Task: estimate the r2SCAN+rVV10 result for the reaction In (adatom) + Si (top layer) → In (top layer) + Si (adatom) (incorporation of an adatom) on clean Si(001)-(2×1) under +1.5% biaxial strain (2.44 nm² cell) (remark: includes a change in the dimers' buckling and spins).
Answer: average In-surface bond length for an adsorbed In atom 2.95 Å and mean In-host bond distance (In in the surface layer) 2.58 Å